Computed values

formula  space group  case  functional  result
Sr₃SnNb₈O₂₄  P1  -  DFT (r2SCAN)  heat of formation -2.98 eV atom⁻¹
Sc₅O₂N₃  R3̄m  (0001) slab  DFT (r2SCAN)  surface formation energy 2.02 J/m²